Computed values

## 4H-SiC, Pb substitutional on C, Wyckoff 2b site, 4-fold coordinated by Si, mean neighbour distance 1.88 Å
DD-RSH-CAM results
distance from the Pb atom to its nearest neighbour, Si (charge +3): 2.34 Å
displacement of the Pb atom from the lattice site (charge +3): 0.10 Å
distance from the Pb atom to its nearest neighbour, Si (charge +2): 2.35 Å
displacement of the Pb atom from the lattice site (charge +2): 0.09 Å
distance from the Pb atom to its nearest neighbour, Si (charge +1): 2.32 Å
displacement of the Pb atom from the lattice site (charge +1): 0.05 Å